At the mBEEF level, MgRhSc2 [P4/mmm] (same cell size and shape as MgSc2Co) shows a density of states within about 0.2 eV of the Fermi level of 0.691 states/eV per atom.
At the r²SCAN level, Zr2Nb3CrN6 [P3m1] (spins ferromagnetic) shows a density of states within about 0.4 eV of the Fermi level of 0.390 states/eV per atom, a spin polarisation near the Fermi level of -1.64 % and a largest spin moment on one atom of 2.505 μB.
According to HSE06, GaInNa2Se4 [I-4] has a calculated smallest direct gap of 2.619 eV and a hole mass (harmonic mean over directions) of 0.559 m_e.
At the GGA-PBEsol level, As3AuCa2Cu4 [P-4m2] shows a volume of 17 Å³/atom.
According to r2SCAN+D3(BJ), Sb4Se2S3 [C2/c] has a volume of 30 Å³/atom.
At the PET-OMat-S (machine-learned potential) level, AgCuHgGeSe4 [Ama2] shows a formation energy of -0.2 eV/atom.
At the r²SCAN level, AlAu6La2 [P-3m1] (+1.6% [0001] uniaxial strain) shows a calculated band gap of 0.0 eV.
According to mTASK, CaSn2S3 [P-3m1] has an onset of strong absorption (10 per μm) of 2.595 eV, a reflectance at 589 nm of 29.71 %, a refractive index at 589 nm of 3.395, an extinction coefficient at 589 nm of 0.063, a refractive index at 193 nm of 1.248 and an extinction coefficient at 193 nm of 2.400.
According to SCAN+rVV10, Nb2Pt3S8 [P-3m1] has a volume of 25 Å³/atom.
At the SevenNet-0 (machine-learned potential) level, Al2GaInN4 [C2/m] shows a volume of 10 Å³/atom.
According to GGA-PBEsol, Li2In2Te3S [C2] has a formation energy of -0.7 eV/atom.
At the PET-OMat-S (machine-learned potential) level, AgAl3Mn2 [P4/mmm] (-4.5% [001] uniaxial strain) shows an energy relative to the unstrained cell of 6.606 meV/atom and a uniaxial stress, positive in tension of -2.827 GPa.
At the r2SCAN+D3(BJ) level, F3NS [Pnma] (4 GPa) shows a hole mass (harmonic mean over directions) of 2.095 m_e.
At the GGA-PBEsol level, CaNiF6 [R-3] (+3.6% biaxial strain in the (11-20) plane) shows an onset of strong absorption (10 per μm) of 2.559 eV, an extinction coefficient at 589 nm of 0.103, a refractive index at 193 nm of 0.737 and an extinction coefficient at 193 nm of 0.014.
At the HSE06 level, As4CdGa4Se [R3m] (+2% [11-20] uniaxial strain) shows a calculated band gap of 1.0 eV.
According to MACE-MPA-0 (machine-learned potential), HfIrFeB2 [I-4m2] has a formation energy of -0.6 eV/atom.
At the GGA-PBEsol level, FeMn4Ni3 [Pmmm] shows a volume of 12 Å³/atom.
At the r²SCAN level, Cr3Si [Fm-3m] (remark: doubtful) shows an elastic Debye temperature of 540.3 K. Measurements on Cr3Si (Pm-3n) find a Debye temperature of 439 K (film, Bloch-Grüneisen fit with parallel resistor, resistivity fit).
At the HSE06 level, AlAs3In4Sb2 [Imm2] shows a calculated band gap of 0.4 eV.
According to HSE06, Co2Ga2Ir2NiZn [P4mm] (remark: doubtful) has a volume of 13 Å³/atom.
At the optB88-vdW level, Ni3Pt [I4/mmm] shows a magnetic moment of 0.6 μB/atom. As measured, Ni0.75Pt0.25 (alloy) has a saturation moment per atom of 0.44 μB.
According to SG4, In5Ru6Sn [Cmmm] has a volume of 16 Å³/atom.
According to PBEsol+DMFT, C3Ti2W2 [R-3m] has a largest lasting moment of a d shell in the paramagnet of 0.112 μB, a largest instantaneous moment of a d shell of 1.569 μB and a mass enhancement of the quasiparticles of 1.089.
At the mBJ level, Al5As3P2 [I-4m2] (4 GPa) shows a median energy of the optical transitions of 5.352 eV.